* yttrium indium nitride YInN$_2$ (R$\bar{3}$m), at the lattice parameters of ScInN$_2$: HSE06 calculated E$_{gap}$ 3.21 eV